First-principles data

1. Ba2SnGeO6 (P4/mmm): PBEsol (remark: doubtful: the gap is so narrow that the bands may be crossed or inverted) calculated band gap 0.08 eV